When neutral Nb on the In site (Nb_{In}) in NbV₄In (space group F4̄3m) (24 atoms per supercell, pure elements as reference) is calculated with GGA-PBEsol, the defect formation enthalpy ΔHf is -0.67 eV.

When a neutral Ge vacancy defect (VGe) (next to 1 C) in Ge₃Si₈C (space group Cm) (36 atoms per supercell, pure elements as reference) is calculated with HSE (remark: doubtful: it includes the strain energy of another functional's geometry), the defect formation enthalpy ΔHf is 1.52 eV.

When a neutral F vacancy defect (VF) (site 2 of 3) in monoclinic Rb₂KYF₆ (40 atoms per supercell, pure elements as reference) is calculated with r²SCAN+rVV10 (remark: doubtful: it includes the strain energy of another functional's geometry), the defect formation enthalpy ΔHf is 6.68 eV.

When neutral F at an interstitial site (Fᵢ) in CrMn₃S₆ (space group R3̄) (30 atoms per supercell, pure elements as reference) is calculated with GGA-PBEsol, the defect formation enthalpy ΔHf is 0.01 eV.

When neutral C at an interstitial site (Cᵢ) in V₆RhPd (space group Pm3̄) (32 atoms per supercell, pure elements as reference) is calculated with GGA-PBEsol (remark: doubtful: two programs disagree under PBEsol), the defect formation enthalpy ΔHf is 1.19 eV.

We ran r²SCAN on a neutral S vacancy defect (VS) in NiCr₂S₄ (space group Fd3̄m) (28 atoms per supercell, pure elements as reference) (remark: doubtful: it includes the strain energy of another functional's geometry) and found that its defect formation enthalpy ΔHf is 2.89 eV.

We ran GGA-PBEsol on a neutral Se vacancy defect (VSe) (site 2 of 2) in PbCd₂Se₃ (space group C2/c) (36 atoms per supercell, pure elements as reference) (remark: doubtful) and found that its defect formation enthalpy ΔHf is 2.02 eV.

When a neutral Pt vacancy defect (VPt) in PtNi₃Al₄ (space group I4/mmm) (32 atoms per supercell, pure elements as reference) is calculated with GGA-PBEsol, the defect formation enthalpy ΔHf is 2.18 eV.